First-principles data

[r²SCAN+rVV10] Ge₃O₄F₄ (space group Cm): theoretical density = 4.64 g/cm³, energy relative to competing phases = 40 meV/atom, cohesive energy = 4.64 eV atom⁻¹
[r²SCAN+D4] Li₂Cd(CO₃)₂ (space group R3̄): calculated min. direct gap = 4.95 eV
[HSE06 hybrid DFT] PtSeS (space group P3m1): calculated electronic band gap = 0.53 eV
[r²SCAN+rVV10] Hf5CrTe2 (space group I4/mcm): mean atomic volume = 20.7 Å^3/atom
[GGA-PBE] scandium zirconium aluminum silicide (Sc₄ZrAlSi₄) (space group Amm2): calculated electronic band gap = 0.00 eV
[r²SCAN+U] lead chromium tungsten oxide (Pb₂CrWO₆) (space group I4mm): formation energy from the elements = -1.87 eV atom⁻¹
[r²SCAN+rVV10] SrZnPF (space group P4/nmm): formation energy from the elements = -2.14 eV atom⁻¹
[DD-r²SCANH with spin-orbit coupling] Mg₂TaO₃(BO₃) (space group Cmcm): calculated electronic band gap = 6.21 eV
[r²SCAN+rVV10] barium gold phosphide (BaAuP) (space group P6₃/mmc): net magnetization = 0.00 Bohr magnetons per atom
[r²SCAN+U] barium manganese technetium oxide (Ba₂MnTcO₆) (space group Fm3̄m): maximum local moment m_max = 4.17 Bohr magnetons, μ_0M_s = 0.34 T, magnitude of the spin polarization at the Fermi level = 96 %, energy advantage of parallel spin alignment over the best alternative arrangement = 54 meV per magnetic atom
[r²SCAN+rVV10] CuAs₂O₃Cl (space group P6mm): calculated min. direct gap = 2.51 eV
[r2SCAN meta-GGA] RbAg₂FeV₂O₈ (space group P3̄): theoretical density = 5.09 g/cm³, energy relative to competing phases = -7 meV/atom, cohesive energy = 5.00 eV atom⁻¹
[r2SCAN meta-GGA] strontium yttrium copper oxide (Sr₂YCu₃O₇) (space group Pmmm): mean atomic volume = 12.4 Å^3/atom
[r2SCAN meta-GGA] molybdenum hydride (Mo₉H₁₁) (space group R3̄m): shear modulus = 141 GPa, elastic modulus (E) = 357 GPa
[r²SCAN+rVV10] Sn₃BrCl₅ (space group Amm2): formation energy from the elements = -1.14 eV atom⁻¹
[r²SCAN+D4] Bi₂Sb₄Te₇Se₂ (space group P3̄m1): formation energy from the elements = -0.20 eV atom⁻¹